With GGA-PBEsol, we obtain for Rb₄SeTe [R3̄m] (biaxially strained by -3.6% in the (112̄0) plane, cell otherwise fixed) a softest optical mode frequency at q = 0 (negative if unstable) of 32.35 cm-1, an ε_∞ (isotropic average) of 3.529 and a static refractive index n(0) averaged over directions of 1.879.